Computed values

Calculations on the vapor-phase elimination of atomic O from SOI2 to give SI2 with CCSD(T)//ωB97X-D3(BJ) (remark: not checked against measurements) yield a ΔE_diss(0 K) of 3.77 eV. With r²SCAN on r²SCAN+rVV10 geometries, we obtain for a surface O atom (bonded to 2 Ga and Zn, and to In of the adsorbate; 0.5 Å below the adsorbate-free surface's top heavy atom) beside the adsorbed product of the step O-H* + In(acac)3 → O-In(acac)2* + Hacac on a-InGaZnO4 with OH coverage of 6.9 nm⁻² (adsorbed at a surface density of 0.86 × 10¹⁴ per cm²) (remark: one small patch, and a learned potential made the glass; the surface is metastable, as it has a lower form; the product may have lower forms) a Bader charge on O in the ground state of -1.29 e and an O Bader charge (core-hole state, incl. hole charge) of -0.80 e. Calculations on a Zn atom (bonded to 5 O; 3.95 Å from the defect) at an O vacancy (charge 0; the missing O was bonded to 2 In, 1 Ga and 1 Zn; nearest metals In at 1.4 Å, Ga at 1.6 Å, In at 2.5 Å, Zn at 2.6 Å and Ga at 3.7 Å) in amorphous 1:3:2 indium-gallium-zinc oxide with r2SCAN meta-GGA (remark: such values missed their lab check; a learned potential made the glass; the sign means little, as η is near 1) yield a ⁶⁷Zn quadrupolar coupling constant C_Q of -8.0 MHz and an electric-field-gradient (EFG) asymmetry η of 0.99. Calculations on the reaction Ni(PF3)4* → Ni(PF3)3* + PF3* on Ni/Si-terminated NiSi(111) precovered with 13.0 Si per nm² (1.54 nm² cell) with r²SCAN+rVV10//rev-vdW-DF2 (remark: the same calculation in rev-vdW-DF2 missed its lab check on clean surfaces' barriers; the surface itself rearranges; the search may have missed a lower arrangement of the layer; the clean surface was searched harder than the layer; the clean surface's cell may differ in width; it binds differently on the clean surface) yield a change in apparent activation energy relative to the clean surface, both measured from the gas phase of -0.06 eV.